DFT results

We ran vdW-DF-C09 on V_Pt× in ZrPtIn (space group No. 216) (24-atom cell, from the pure elements) (remark: doubtful: it includes the strain energy of another functional's geometry) and found that its formation energy is 3.05 eV. We ran DFT (PBEsol) on the (010) surface of In3Ga2As3Sb2 (space group Imm2) (4.3 Å film) and found that its theoretical band gap is 0.37 eV. We ran r2SCAN meta-GGA on Zn2AlGa3Se8 (space group R-3m) and found that its bulk modulus is 74 GPa. We ran MS-B86bl on Rh_Mg× (next to 8 Mg and 2 Rh) in Mg9LaRh3 (space group No. 2) (26-atom cell, from the pure elements) (remark: doubtful: it includes the strain energy of another functional's geometry) and found that its formation energy is -0.85 eV. When Zr6In2N(111) (space group No. 225) (10.3 Å film) is calculated with optPBE-vdW (remark: doubtful: it includes the strain energy of another functional's geometry), the surface energy is 1.64 J/m². We ran HSE06 hybrid DFT on MoNi5 (space group No. 65) (remark: doubtful: it includes the strain energy of another functional's geometry) and found that its formation energy is 0.15 eV per atom. We ran r2SCAN meta-GGA on Ge_Sb (site 3 of 3) in In3Ga2Sb5 (space group No. 22) (1 in 15) and found that its lattice constant a is 6.322 Å, its lattice constant b is 6.333 Å, its lattice constant c is 32.09 Å, its mean distance from the doped site to its 4 nearest neighbours is 2.620 Å and its change in volume per atom is -1.499 %. When Zr2Co2Sn(100) (space group No. 65) (7.8 Å film) is calculated with r2SCAN meta-GGA, the surface energy is 1.87 J/m². We ran DFT-LDA on BaZrN2(100) (space group No. 129) (8.3 Å film) and found that its electron affinity is 1.58 eV. We ran r2SCAN meta-GGA on CsGaCl3 (space group No. 2) (remark: doubtful: it includes the strain energy of another functional's geometry) and found that its formation energy is -1.74 eV per atom. When Hg3STe2(010) (space group No. 36) (3.8 Å film) is calculated with r2SCAN meta-GGA, the surface energy is 0.13 J/m². When Na_Ag× in NaAgF2 (space group No. 194) (32-atom cell) is calculated with DFT (PBEsol), the theoretical widest gap near the Fermi level is 1.368 eV and the theoretical gap between filled and empty levels is 1.368 eV.